At the r2SCAN meta-GGA level, monoclinic ordered CaSn0.5Ge0.5Te2 (Cm) (remark: without LO-TO splitting) shows a top optical phonon of 205 cm⁻¹.
According to r2SCAN meta-GGA, tetragonal PrThB4C4 (P4/m) (remark: 4f moments left out) has a net moment of 0.00 μB per atom.
At the r2SCAN meta-GGA level, tetragonal TaNb4Te4 (I4/m) shows a root-mean-square Fermi velocity of 2.42 10⁵ m/s.
At the HSE06 hybrid DFT level, tetragonal LaBiO2Te (I4_1/amd) shows a theoretical least direct gap of 1.92 eV.